First-principles data

With DFT (r2SCAN), we obtain for RuLa₂Sr (P-3m1) a shear modulus of 10.3 GPa, a Young's modulus of 26.9 GPa, a Poisson ratio of 0.31, a density of 5.10 g/cm³, a hydrostatic bulk modulus of 21.2 GPa and a universal anisotropy index of 2.4.